According to LAK, oxygen vacancy in TiN(001)/m-ZrO2(010)/TiN(001) stack (+5.5 O/nm²) (in m-ZrO2, 9.3 Å from the outermost atomic plane of the electrode at interface 1, coordinated by 3 Zr, 9.2×10¹³ cm⁻²) (remark: one site in one model; another charge is nearly as low) has a charge state at the electrode's Fermi level of 1 e and a number of Bader electrons that the electrode gains from the defect of 0.37.
At the LAK level, an O vacancy in an m-HfO2(001) stack contacted on both sides by TiN(111) electrodes (in m-HfO2, 7.4 Å from the outermost atomic plane of the electrode at interface 1, coordinated by 3 Hf, 6.3×10¹³ cm⁻²) (remark: one site in one model) shows a charge state at the electrode's Fermi level of 0.00 e and a number of Bader electrons that the electrode gains from the defect of 0.01.
According to r2SCAN, an O vacancy in a TaN(001)/monoclinic HfO2(001)/TaN(001) stack (in m-HfO2, 4.6 Å from the outermost atomic plane of the electrode at interface 2, coordinated by 3 Hf, 7.5×10¹³ cm⁻²) (remark: one site in one model) has a charge state at the electrode's Fermi level of 0.00 e and a shortest distance across the vacancy, Hf-Hf of 3.53 Å.
At the r2SCAN level, N_O in a stack of (010)-oriented m-HfO2 between (110)-oriented Mo electrodes (in m-HfO2, 9.7 Å from the outermost atomic plane of the electrode at interface 1, coordinated by 3 Hf, 9.4×10¹³ cm⁻²) (remark: one site in one model) shows a charge state at the electrode's Fermi level of -1 e, a number of Bader electrons that the electrode gains from the defect of -0.23, a Bader charge of the N atom of -1.67 e and a length of the N atom's shortest bond, to Hf of 1.99 Å.
According to LAK, an O vacancy in a stack of amorphous HfO2 and amorphous SiO2 between TiN(001) electrodes with 1.7 more O per nm² (11.4 Å from the electrode's outer plane at interface 1 (with the amorphous HfO2) and 0.8 Å from the boundary between the oxides, in the amorphous HfO2, at a site bonded to 2 Hf + 1 Si, 8.6×10¹³ per cm²) (remark: one site in one model) has a charge state at the electrode's Fermi level of 0.00 e and a number of Bader electrons that the electrode gains from the defect of 0.01.
According to LAK, H on O's site in a stack of amorphous Al2O3 between Mo(110) electrodes (8.8 Å from the electrode's outer plane at interface 1, in the amorphous Al2O3, at a site bonded to 3 Al, 8.9×10¹³ per cm²) (remark: one site in one model; the defect moves or rebonds away from this site) has a charge state at the electrode's Fermi level of 1 e.
At the r2SCAN level, V_O in an W(110)/a-HfO2/W(110) stack with 6.2 extra O atoms per nm² (in a-HfO2, 9.6 Å from the outermost atomic plane of the electrode at interface 1, coordinated by 3 Hf, 8.8×10¹³ cm⁻²) (remark: one site in one model; only metastable here) shows a charge state at the electrode's Fermi level of 0.00 e, a number of Bader electrons that the electrode gains from the defect of 0.02 and a shortest distance across the vacancy, Hf-Hf of 3.29 Å.
According to LAK, Mo on Si's site in a stack of amorphous SiO2 between Mo(110) electrodes with 1.8 more O per nm² (9.1 Å from the electrode's outer plane at interface 1, in the amorphous SiO2, at a site bonded to 4 O, 8.9×10¹³ per cm²) (remark: one site in one model) has a charge state at the electrode's Fermi level of 0.00 e, a number of Bader electrons that the electrode gains from the defect of -0.06 and a Bader charge of the Mo atom of 2.33 e.